Simulation summary

r²SCANh run on YFeO3 in R3c, No. 161 finished: enthalpy of formation = -2.85 eV per atom
r2SCAN run on TlGa3Al4I16 in P2, No. 3 finished: magnetic moment per atom = 0.00 μ_B/atom
HSE06 run on kyanite-type Al2GeO5 in P-1, temperature: 300 finished: HSE06 κph(300 K) along the crystallographic c axis from the Peierls–Boltzmann equation = 21.87 W/(m K)
r2SCAN run on (010)-oriented Si5C2N4 surface in Cm, No. 8 finished: specific surface energy = 2.91 J m-2
r2SCAN run on Y2Rh in Fm-3m finished: magnetic moment per atom = 0.00 μ_B/atom
r²SCAN+rVV10 run on TiMo2Sb3Te4 in Fmm2, No. 42 finished: ρ_calc = 8.17 g cm⁻³, E_coh = 3.85 eV per atom
r²SCAN+U run on Ti4V2O11 in P-1, No. 2 finished: largest local moment = 1.48 μB, magnetisation μ0M = 0.00 T, FM stabilisation energy against the most favourable competing order = -19 meV per magnetic atom
r²SCAN+rVV10 run on (10-12)-oriented Ba8PtHf7O24 surface in P-3m1, No. 164 finished: ionisation energy = 4.21 eV